- reaction Ru(chd)(CO)3* → Ru(CO)3* + chd* on Ru(0001) precovered with 7.5 CO per nm², 1.59 nm² cell, chd: 1,3-cyclohexadiene: harmonic transition-state theory on optB88-vdW//rev-vdW-DF2 (remark: the same calculation in rev-vdW-DF2 missed its lab check on clean surfaces' barriers; the barrier may be too high, as the path starts above the reactants' lowest state; the path may rise further; only an estimate, as no saddle converged; may be too fast, as any rise to the separated fragments isn't counted) log10 k_fwd (s⁻¹) at 200 °C -12.8, log10 k_fwd (s⁻¹) at 300 °C -8.2, log10 k_fwd (s⁻¹) at 400 °C -4.9, common logarithm of the reaction probability per surface collision from the gas phase at 300 °C, layer blocking not included -3.2
- near-interface O vacancy complexed with 2 H atoms at Al2O3/GaN(0001), interface 1 between GaN (Ga face, (0001)) and amorphous Al2O3, 0.8 Å into the Al2O3: hybrid DFT (HSE06) (remark: one site in one model; not checked against measurements) binding energy (positive if bound) relative to 2 separate atoms of interstitial H 5.1 Å into the amorphous Al2O3 (Fermi level at the CBM of GaN) 0.67 eV
- wurtzite GaN (P63mc), Li–O complex (Li_Ga–O_N), charge +1, spin 1, about C1 symmetry, nucleus: Ga with 4 N at 1.93 to 1.95 Å, 1.95 Å from the atom with the most spin, the 3rd highest in isotropic coupling's size of 3 such: hybrid DFT (HSE06) ⁶⁹Ga quadrupolar coupling constant C_Q 13.6 MHz, quadrupole asymmetry parameter 0.06, Voronoi spin population of the atom -0.004 electrons, s-projected spin magnetization within the atom's PAW sphere -0.006 electrons, integrated p spin density inside the atomic PAW sphere -0.009 electrons, atomic d spin population ρ_d (PAW sphere) 0.010 electrons
- monoclinic ZrO2, Si–Ti complex (Si_Zr–Ti_Zr), charge -1, spin 1/2, about C1 symmetry, nucleus: Si with 4 O at 1.64 to 1.71 Å and 1 Ti at 2.84 Å, part of the defect, 2.84 Å from the atom with the most spin: DD-PBE0 on HSE06 geometries Voronoi spin population of the atom 0.001 electrons
- polar orthorhombic (Pca21) Hf0.75Zr0.25O2 with Mg on 6.25% of the cation sites and compensating vacancies on 3.12% of the O sites, σ = 0, single SQS configuration, Hf23Zr7Mg2O62: DFT (r2SCAN) (remark: not checked against measurements) computed energy band gap (counting any defect levels) 4.24 eV
- cubic Sc2O3 (Ia-3), In migration by the interstitial mechanism, path: the lowest for long-range travel, charge +3: DFT (r2SCAN) (remark: a rival form or path lies close; not checked against measurements) migration barrier at a hydrostatic volumetric strain of -1.5% 1.555 eV, migration barrier at a hydrostatic volumetric strain of +1.5% 1.299 eV, E_m at -2% biaxial (001) in-plane strain, most favourable orientation 1.557 eV, E_m at +2% biaxial (001) in-plane strain, most favourable orientation 1.165 eV, E_m under [110] uniaxial stress at -1% strain (most favourable orientation) 1.438 eV, E_m under [110] uniaxial stress at +1% strain (most favourable orientation) 1.360 eV
- Co(CH3N(CH2)CH2CH2N(CH3)CH3)Cl2 adsorbed on Co/Si-terminated CoSi2(110): rev-vdW-DF2 (remark: some starts fell apart, so it may be short-lived) shortest interfacial Co–Si bond, adsorbate Co to surface Si 2.17 Å, shortest cobalt-cobalt bond from adsorbate to surface 2.49 Å, shortest interfacial C–Si bond, adsorbate C to surface Si 1.94 Å, shortest interfacial N–Si bond, adsorbate N to surface Si 2.10 Å, shortest interfacial Cl–Co bond, adsorbate Cl to surface Co 2.29 Å, largest C-N bond length inside the adsorbate 1.49 Å
- loss of one I atom from adsorbed MoO2I2 to the Mo(110) surface, leaving MoO2I* and I*, at a carbon precoverage of 8.9 atoms per nm², supercell area of 1.12 nm²: RPBE//rev-vdW-DF2 (remark: the surface itself rearranges; the layer rearranges into a higher form than its reference, and a lower one may exist; the layer has a lower arrangement that the search missed; may include a further rebuilding of the surface) reverse reaction barrier with respect to separately adsorbed products 0.28 eV
- amorphous GaZnO_x (Ga/Zn = 2/1), Ga atom (bonded to 4 O at 1.80 to 1.87 Å), quenched structure 3, no defects: r²SCAN with semicore states (remark: such values missed their lab check; a learned potential made the glass) ⁷¹Ga QCC (C_Q) 19.1 MHz
- amorphous GaZnO_x (Ga/Zn = 1/1), O atom (bonded to 3 Ga; 3.74 Å from the defect) at an O vacancy (charge +2; the missing O was bonded to 2 Ga and 2 Zn; nearest metals Ga at 1.8 Å, Ga at 2.0 Å, Zn at 2.1 Å, Zn at 2.6 Å and Zn at 3.4 Å): DFT (r2SCAN) (remark: such values missed their lab check; a learned potential made the glass) ¹⁷O quadrupole coupling constant (C_Q) 4.71 MHz, η (EFG) 0.19
- gaseous Si2H5(NiPr2), name: (diisopropylamino)disilane: G0W0@ωB97X-D3(BJ)//ωB97X-D3(BJ) ionisation energy of occupied level 7, counted from the highest, degenerate levels grouped 12.3 eV, ionisation energy of occupied level 8, counted from the highest, degenerate levels grouped 12.6 eV, ionisation energy of occupied level 9, counted from the highest, degenerate levels grouped 12.9 eV, ionisation energy of occupied level 10, counted from the highest, degenerate levels grouped 13.3 eV, ionisation energy of occupied level 11, counted from the highest, degenerate levels grouped 13.7 eV, ionisation energy of occupied level 12, counted from the highest, degenerate levels grouped 14.3 eV
- α-cristobalite SiO2(101) with 4.9 single silanols per nm², band of the bend of OH bonded to Ru and Si (one mode per cell) at the reacting site before the step O-Ru(C5H5)* + HCOOH → O-Ru(O2CH)* + CpH (earlier: RuCp2 binds at O-H and loses Cp as CpH), 1.6 nm² cell: r²SCAN+rVV10 (remark: not checked against measurements) infrared intensity per cell for polarization perpendicular to the surface 5.6 km/mol
- β-Ga2O3 (C2/m), Be on Ga's site next to Cl on O's site, in its lowest form at each charge: hybrid DFT (HSE06) (remark: not checked against measurements) relaxation volume in charge state 0 0.9 Å³, biaxial strain coefficient of the formation energy, (001) plane, tensile strain positive, charge state q = 0 81 meV/%, dE_f/dε (uniaxial stress ∥ [100], tensile ε > 0, q = 0) 32 meV/%
- organosilicate glass (SiCOH) with one methyl group to each Si (modelled as Si22C22O33H66), one Kr atom, at one cell's bottleneck, centred 1.75 Å from the nearest atom of the undisturbed glass, closest contact Kr to H 2.79 Å: r²SCAN+rVV10 (remark: the glass is a bond-switching model; the barrier is only a lower bound for its path; one of the path's saddles is unconfirmed, so the barrier may be too low) hop distance over the barrier 3.3 Å, largest shift in position of a glass atom from before to after the hop 1.0 Å, diffusion barrier of that individual hop from its less stable site, with coarser settings 0.00 eV, barrier height of that single hop above the lower of its two minima, at coarser numerical settings 0.24 eV
- (111) face of bare platinum, ordered monolayer of the phosphonic acid C7H9O3P (R-PO(OH)2 → RPO3H* + ½ H2, R = benzyl), molecular coverage 5 nm⁻², 2 per periodic cell: BEEF-vdW on rev-vdW-DF2 geometries (remark: this kind of calculation missed its lab check; such changes were mostly too negative) ΔΦ -1.73 eV
- Sn monomer on Ir(111): transition-state theory on PBEsol with r²SCAN+rVV10's prefactor (remark: the same calculation in r2SCAN+rVV10 missed its lab check on barriers; only a scale, as the barrier is under 3 kT) jump rate per path along the easiest diffusion direction at 250 °C 9.6e+10 s⁻¹, jump rate per path along the easiest diffusion direction at 400 °C 1.8e+11 s⁻¹